Simulation summary

bare (0001)-oriented slab of hexagonal La2O3, surface O atom (bonded to 4 La; 0.8 Å below the adsorbate-free surface's top heavy atom) beside intact adsorbed acetic acid, coverage 0.83 per nm² by r²SCAN ΔSCF on r²SCAN+rVV10 geometries (remark: its lab check passed, but had no case like this; the substrate's O line converged slowly; at best metastable, as a reacted form is lower) → O 1s CLS in the initial-state approximation, relative to the substrate peak -0.25 eV
ordered In0.25Al0.75As in P-43m, interstitial C atom, an ordered alloy by DD-RSH-CAM (remark: a lower state may be missing; this method missed its lab check on levels) → ZPL (e⁻ capture at q = +1) 1.30 eV, relaxation energy for electron capture in charge state +1 0.47 eV, peak emission energy E_em for electron capture at charge +1 (if radiative) 0.83 eV, 300 K emission peak width (FWHM) for capture of a CBM electron by the +1 charge state 0.38 eV
trimethylsilylated α-cristobalite SiO2(101) (2.4 OSiMe3/nm², 2.4 OH/nm²), O atom (in a molecule with no bond to the surface; bonded to C; accepting 2 H bonds from O) of intact adsorbed 2,2,6,6-tetramethyl-3,5-heptanedione (enol), coverage 0.61 per nm² by HSE06 ΔSCF on r²SCAN+rVV10 geometries (remark: its lab check passed, but had no case like this; one of several forms of this termination) → binding energy E_b of the oxygen 1s level with respect to the vacuum level of the surface without adsorbates (calibrated to one measured line) 536.93 eV, O 1s binding energy shift relative to the substrate peak -0.30 eV
H2 adsorbed on Si-terminated tetragonal WSi2(112) precovered with 7.2 F per nm², 1.24 nm² cell by optB88-vdW//rev-vdW-DF2 (remark: the same calculation in rev-vdW-DF2 missed its lab check on clean surfaces; the surface itself rearranges; may include a further rebuilding of the surface) → binding energy to the surface (negative if bound) -0.12 eV, shift in adsorption energy vs. the clean surface (positive if weaker) -0.04 eV